Calculated properties

Compound; Case; Method; Remark; Result
(1̄11) facet of monoclinic HfO₂ bearing 2.3 terminal and 2.3 bridging hydroxyl (OH) groups per square nanometer; "reaction O-H* + HfCl4 → O-HfCl3* + HCl at a full inhibitor layer of (dimethylamino)trimethylsilane (bound by SiMe3(NMe2) + H* → SiC3H9* + C2H7N; 3.1 per nm²), supercell area 1.31 nm², p_gas = 10 Pa"; transition-state theory on rev-vdW-DF2//r²SCAN+rVV10; "not checked against measurements; a higher saddle may lie on the way; an unconfirmed saddle; other bonds change too; with estimated vibrations"; "log10 of the site-normalized net reaction rate in s⁻¹ at 150 °C, with competing channels neglected -35.4; log10 of the site-normalized net reaction rate in s⁻¹ at 250 °C, with competing channels neglected -28.9; log10 of the site-normalized net reaction rate in s⁻¹ at 350 °C, with competing channels neglected -24.5"
bare W(110); "reaction MoCl5 → MoCl5* (between the inhibitors) at a full inhibitor layer of CF3C2H4SH (bound by CF3C2H4SH → C3H4SF3* + ½ H2; 6.1 per nm²), less one molecule per cell,, 1.48 nm² cell, gas at 10 Pa"; transition-state theory on rev-vdW-DF2//r²SCAN+rVV10; "not checked against measurements; from a constrained structure, not a true saddle; the inhibitors move aside, over an unknown barrier; the reference layer relaxed to a lower form; the top may be a constrained point on the way into the layer; with estimated vibrations"; log10(k/s⁻¹) from the adsorbed state at 400 °C -1.5
pristine TiN(100); "reaction C2H5S* → C2H5* + S* at a full inhibitor layer of diethyl sulfide (bound by Et2S → C2H5S* + C2H5*; 2.2 per nm²), 1.78 nm² of surface per supercell"; transition-state theory on rev-vdW-DF2//r²SCAN+rVV10; "r2SCAN+rVV10 missed its lab check on layers' densities and losses; the reference surface relaxed to a lower form; with estimated vibrations"; "activation energy of the forward reaction from the local Arrhenius slope at 250 °C 1.66 eV; lg(k_forward/s⁻¹) at 250 °C -2.5; log10 of the site-normalised forward rate (s⁻¹) at 250 °C, reverse step neglected -2.5"
amorphous Ta₂O₅ with 4.7 OH per nm² after the reaction O-H* + MoO₂(acac)2 → O-MoO₂(acac)* + Hacac; H2 adsorbed, supercell area 1.27 nm², p_gas = 10 Pa; transition-state theory on HSE06-D3(BJ)//r²SCAN+rVV10; "not checked against measurements; one patch of a glass that a learned potential made; the precursor's own reaction is doubtful; the reference surface relaxed to a lower form; the slab has a lower form"; log10 of the equilibrium site occupancy (fraction of sites) by the intact molecule at 250 °C, neglecting reactions -7.6